DFT results

[DFT (r2SCAN)] ScAu₄In (C2/m): D(EF) = 0.32 per eV per atom
[r²SCAN+rVV10] Y₅BiTe₄ (I4/mmm): D(EF) = 0.54 per eV per atom
[DFT (r2SCAN)] Hf3Ti2Sb3 (P63/mcm): D(EF) = 0.80 per eV per atom
[DFT (r2SCAN)] BaCa₂LaIr (P4/mmm): D(EF) = 0.81 per eV per atom